First-principles data

Within r2SCAN+rVV10, a surface Si atom (bonded to 2 Co and 2 Si, and to C of the adsorbate; level with the adsorbate-free surface's top heavy atom; one of 2 alike) beside intact adsorbed CF on (111)-oriented CoSi2 with a bare surface ending in the atomic planes Si, Co, Si (adsorbed at a surface density of 0.91 × 10¹⁴ per cm²) (remark: at best metastable, as a reacted form is lower; a bond of the surface opens) is found to have a shortest bond length Si-Co of 2.34 Å, a longest bond length Si-Co of 2.35 Å, a shortest bond length Si-Si of 2.50 Å, a longest bond length Si-Si of 2.51 Å and a bond length Si-C (to the adsorbate) of 1.99 Å.